DFT results

PBE run on Ga4AlZn3 (space group Imm2, #44) finished: mean distance from Zn to its 7 nearest neighbours = 2.746 Å